Formula; Case; Functional; Remark; ΔBE(Y 3d5/2) vs. the substrate peak [eV]
fluorinated bixbyite Y2O3(111) slab with 3.1 bridge-site F atoms per nm² of surface; "surface Y atom (bonded to 5 O and F; 1.2 Å below the surface's top heavy atom; one of 7 alike)"; PBEsol ΔSCF on r²SCAN+rVV10 geometries; "its lab check passed, but had no case like this; less sure for a transition metal in a compound"; 0.44